Computed values

r²SCAN+rVV10 gives the etch step (*O)3SiF + HF(g) + H2O(g) → (*O)2SiF2 + *OH + H2O(g) (HF breaking the Si-O back bond, with H2O as the proton's relay; biaxially strained by +2%) on hydroxylated α-cristobalite SiO$_{2}$(101) (4.9 OH/nm², single silanols) (periodic slab with a lateral area of 1.70 nm²) a ν$_{imag}$(TS) (lower bound) of 200 1/cm.